First-principles data

Task: estimate the RPBE result for diffusion of the Al vacancy along the Σ7 (321)[-111] symmetric tilt grain boundary in CsCl-type NiAl (remark: not checked against measurements).
Answer: segregation energy relative to the same defect in bulk NiAl (negative = favourable) -0.43 eV

Task: estimate the HSE06-D3(BJ)//r2SCAN+rVV10 result for the etch step (*O)2SiF2 + CH3F(g) → (*O)SiF3 + *OCH3 (CH3F breaking the Si-O back bond; once the site has reacted with 1 HF) on α-cristobalite SiO2(101) with 4.9 single silanols per nm² (1.63 nm² cell) (remark: r2SCAN+rVV10 missed its lab check on barriers).
Answer: activation barrier relative to the adsorbed reactants 2.82 eV, transition-state energy relative to the separated reactants 2.41 eV and reverse barrier height 2.61 eV